Calculated properties

PBEsol + Kubo-Greenwood predicts that Hf randomly substituted for Sc in Al₃Sc (scandium trialuminide) in #221 (2.9 per 100 lattice sites, or 12% of the Sc sites, atoms at rest, averaged over directions) (remark: over 15% unsure, as the sampled cells differ; the extrapolation to zero broadening is over 20% unsure) has an electrical resistivity in the T → 0 limit of 3.7 μΩ cm and a ρ_res/c (c = defect concentration) of 1.3 μΩ cm per % of sites.
PBEsol + Kubo-Greenwood predicts that randomly placed Ag atoms on Co sites in CoSi2 in Fm-3m (2.9 per 100 lattice sites, or 9% of the Co sites, atoms at rest, averaged over directions) (remark: the extrapolation to zero broadening is over 20% unsure) has an electrical resistivity in the T → 0 limit of 8.8 μΩ cm and a ρ_res/c (c = defect concentration) of 3.0 μΩ cm per % of sites.
LDA + Kubo-Greenwood on PBEsol geometries predicts that Sn randomly substituted for Ir in Ir (iridium) in #225 (12.0 per 100 lattice sites, atoms at rest, averaged over directions) has an electrical resistivity in the T → 0 limit of 56.5 μΩ cm and a ρ_res/c (c = defect concentration) of 4.7 μΩ cm per % of sites.
LDA + Kubo-Greenwood on PBEsol geometries gives Pd randomly substituted for Ru in RuAl (ruthenium aluminide) in #221 (2.8 per 100 lattice sites, or 6% of the Ru sites, atoms at rest, averaged over directions) an electrical resistivity in the T → 0 limit of 5.9 μΩ cm and a ρ_res/c (c = defect concentration) of 2.1 μΩ cm per % of sites.
LDA + Kubo-Greenwood on PBEsol geometries gives Nb randomly substituted for Cu in Cu (copper) in #225 (5.8 per 100 lattice sites, atoms at rest, averaged over directions) an electrical resistivity in the T → 0 limit of 88.4 μΩ cm and a ρ_res/c (c = defect concentration) of 15 μΩ cm per % of sites.
LDA + Kubo-Greenwood on PBEsol geometries predicts that Sn randomly substituted for Si in TiSi₂ (titanium disilicide) in #70 (11.9 per 100 lattice sites, or 18% of the Si sites, atoms at rest, averaged over directions) (remark: over 15% unsure, as the sampled cells differ; the extrapolation to zero broadening is over 20% unsure) has an electrical resistivity in the T → 0 limit of 20.1 μΩ cm and a ρ_res/c (c = defect concentration) of 1.7 μΩ cm per % of sites.
PBEsol + Kubo-Greenwood predicts that Cl randomly substituted for Al in Al₃Ti (titanium trialuminide) in #139 (D022 structure, 6.2 per 100 lattice sites, or 8% of the Al sites, atoms at rest, averaged over directions) has an electrical resistivity in the T → 0 limit of 164 μΩ cm and a ρ_res/c (c = defect concentration) of 26 μΩ cm per % of sites.
PBEsol + Kubo-Greenwood gives Ru₅₄W₃₆C₁₀ (amorphous) (melt-quenched, atoms at rest) (remark: the same calculation in r2SCAN missed its lab check on glasses; a learned potential made the glass) a residual (temperature-independent) part of the resistivity of 123 μΩ cm.
PBEsol + Kubo-Greenwood predicts that Ta randomly substituted for Mo in Mo (molybdenum) in #229 (12.0 per 100 lattice sites, atoms at rest, averaged over directions) (remark: the extrapolation to zero broadening is over 20% unsure; spin-orbit coupling, which is left out, would probably raise it) has an electrical resistivity in the T → 0 limit of 4.2 μΩ cm and a ρ_res/c (c = defect concentration) of 0.35 μΩ cm per % of sites.
LDA + Kubo-Greenwood on PBEsol geometries gives amorphous Ru24W36C40 (melt-quenched, atoms at rest) (remark: the same calculation in r2SCAN missed its lab check on glasses; some light atoms bonded to each other; not fully relaxed; a learned potential made the glass) a residual (temperature-independent) part of the resistivity of 169 μΩ cm.
LDA + Kubo-Greenwood on PBEsol geometries predicts that Ru₃₀Si₄₅N₂₅ (amorphous) (melt-quenched, atoms at rest) (remark: the same calculation in r2SCAN missed its lab check on glasses; the true value may be far higher, owing to localization; glasses richer in Si come out far too low; quenched so fast that a real film may be bonded otherwise; a learned potential made the glass) has a residual (temperature-independent) part of the resistivity of 684 μΩ cm.
PBEsol + Kubo-Greenwood gives W₇₂B₁₈N₁₀ (amorphous) (melt-quenched, atoms at rest) (remark: the same calculation in r2SCAN missed its lab check on glasses; a learned potential made the glass) a residual (temperature-independent) part of the resistivity of 157 μΩ cm.